Simulation summary

When hydrogen in an interstitial position (H_i) in Al2 La1 O6 Y1 [R32] is calculated with r2SCAN meta-GGA, the binding energy E_b of one inserted H atom is -3.38 eV, the excess volume of the cell with one added H atom over the pristine cell is 4.4 Å³ and the difference in total cell magnetic moment (with minus without one interstitial H atom) is 1 μB.